First-principles data

* an SnS-type monolayer of Ge2STe (Ge and S above, Ge and Te below), uniform polarization reversal at fixed lattice, s is the path length over all atoms: r2SCAN+rVV10 (remark: not checked against measurements) polar displacement of the metals along the armchair axis at s = 2.74 Å 0.18 Å, polar displacement of the metals along the armchair axis at s = 3.1 Å 0.25 Å, polar displacement of the metals along the armchair axis at s = 3.49 Å 0.52 Å, polar displacement of the metals along the armchair axis at s = 3.84 Å 0.36 Å, polar displacement of the metals along the armchair axis at s = 4.32 Å -0.06 Å, polar displacement of the metals along the armchair axis at s = 4.72 Å -0.37 Å